First-principles data

Rb$_{3}$CuO$_{3}$ (rubidium copper oxide) in P$\bar{1}$ / r²SCAN shifted to the HSE06 gap / theoretical onset energy in excess of the band gap E$_{g}$ 0.00 eV / direct-transition absorption onset at α = 10 × 10⁴ cm⁻¹ 2.70 eV / direct absorption coefficient at 589 nm 0.00 per μm / ideal PCE at 0.5 μm absorber thickness (direct transitions only) 9.4 %
Ba$_{5}$Y$_{2}$Al$_{2}$ZrO$_{13}$ in P6$_{3}$/mmc / r2SCAN / mean Bader effective charge Q$_{B}$ of Ba 1.57 e / mean Bader effective charge Q$_{B}$ of Y 2.21 e / mean Bader effective charge Q$_{B}$ of Al 2.55 e / mean Bader effective charge Q$_{B}$ of Zr 2.61 e / mean Bader effective charge Q$_{B}$ of O -1.54 e